Simulation summary

## single free-standing layer of hexagonal BN, recoil ejection of B from the surface, kick 25° from the outward normal at a random open azimuth to the outermost B, which has 3 B-N bonds to the surface, 4.06 nm² cell at 0 K, single trajectory after a 21.0 eV recoil
r²SCAN molecular dynamics results
greatest force pulling the B back: 10.38 eV/Å
rise of the B at the greatest force: 0.98 Å
angle of its flight from the normal (as the B comes clear): 45 degrees
kinetic energy of its lateral motion (as the B comes clear): 0.76 eV
kinetic energy of the slab (as the B comes clear): 1.77 eV
largest displacement in the slab (as the B comes clear): 1.37 Å